Computed values

crystal	space group	case	theory	remark	result
monoclinic Rb2TlInO4	P2/m	-2% biaxial strain in the (010) plane	PBEsol	without LO-TO splitting	highest Γ-point phonon frequency 461 cm⁻¹
trigonal BaSnV2O8	P-3m1	-	PBEsol+U	-	G_VRH 25.91 GPa; Hill-averaged Young's modulus 69.39 GPa; C11 133.1 GPa; C12 68.15 GPa; C13 40.96 GPa
hexagonal BaSrMg4Ag6	P6/mmm	+4.5% biaxial strain in the (10-10) plane	HISS	-	computed energy band gap 0.0 eV
monoclinic PdPtAgS3	C2/m	-	LMBJ	doubtful	average electron effective mass 0.37 m₀
tetragonal InLa2Zn3Al4	P-4m2	-	r²SCAN	-	formation enthalpy -0.5 eV/atom
HfSn2S6	R-3	-	LDA	-	average electron effective mass 0.46 m₀
cubic ordered K1.5Li0.5O	Pn-3m	-	MACE-MPA-0 (machine-learned potential)	-	average volume per atom 20 A^3/atom
hexagonal V4ZnC2S	P-6m2	-	SG4	-	formation enthalpy -0.6 eV/atom
InAl3As3N	Pm	-	PET-MAD-S 1.6 (machine-learned potential)	without LO-TO splitting	highest Γ-point phonon frequency 615 cm⁻¹
trigonal Na2PdF6	P-3m1	-	PBEsol	without LO-TO splitting	highest Γ-point phonon frequency 596 cm⁻¹
HgZn4SSe4	I-4m2	-	HSE06	-	computed energy band gap 1.6 eV
monoclinic Ba2N2I	C2/c	on the lattice of Ba2N2Br	HSE06	-	computed energy band gap 0.0 eV
rhombohedral BeCd3TeSe3	R3m	-	Hartree-Fock+SOC	-	average volume per atom 29 A^3/atom
tetragonal ordered AlP0.8Sb0.2	I-4	-1.5% biaxial strain in the (001) plane	PBEsol	-	average volume per atom 22 A^3/atom
rhombohedral CaMg3C4N8	R-3m	-	PET-OMAD-S (machine-learned potential)	-	G_VRH 25.73 GPa; Hill-averaged Young's modulus 70.65 GPa; C11 131.0 GPa; C12 45.00 GPa; C13 60.21 GPa; C33 308.5 GPa
tetragonal CoPt2Ni2	I4mm	-	rev-vdW-DF2	doubtful: it includes the strain energy of another functional's geometry	formation enthalpy 0.0 eV/atom